DFT results

aqueous acidic Si–N hydrolysis in a silicon nitride cluster model (ring Si(OH)2NH(SiH2NH), site Si(OH)2-NH, acid H3O⁺), 3 additional explicit water molecules, 1 M etchant, associative mechanism; r2SCAN-D4/SMD//B3LYP-D4 (remark: this method missed its lab check; in ωB97M-V/SMD it lies below a neighboring minimum, so is no barrier from that side); ΔG_TS2 (Si-N breaking + H transfer, T = 25 °C, relative to the free reactants) -35.9 kJ/mol
the aqueous oxidation of the Ge-H bond of Ge(GeH3)2F-H (a cluster model of germanium) by H2O2, 3 further explicit waters, etchant at 1 mol/L, multistep oxidation; ωB97M-V/SMD//B3LYP-D4 (remark: this method missed its lab check; probably too high, as this functional overestimates saddles with a long O-O bond); Gibbs free energy of TS2 (H–O bond formation, Ge–H and O–O bond cleavage) relative to the separated reactants at 25 °C 144.5 kJ/mol
Ge–O bond-breaking reaction with two HF in aqueous etching of GeO2, modeled by the Ge(OH)3-OGe(OH)3 cluster, 3 extra explicit H2O, [preassociated etchant] = 1 M, associative mechanism; ωB97M-V/C-PCM//B3LYP-D4 (remark: this method missed its lab check; in ωB97M-V/SMD it lies below a neighboring minimum, so is no barrier from that side); relative free energy of the second transition structure (H transfer) at 25 °C, with the sum of the isolated reactants set to zero 13.0 kJ/mol
the aqueous cleavage of the Ta-O bond of TaO(OH)2-OTaO(OH)2 (a cluster model of Ta2O5) by HCl, 3 further explicit waters, etchant at 1 mol/L, its parts already together, a path on which the metal first binds the new group; r2SCAN-D4/SMD//B3LYP-D4 (remark: this method missed its lab check; no saddle was found, so a constrained structure stands in for it; includes the metal's uptake of water; the metal may hold too few waters; forms with a further bridge, which can be much lower, were left out); Gibbs free energy of TS2 (Ta–O bond cleavage) relative to the separated reactants at 25 °C -47.3 kJ/mol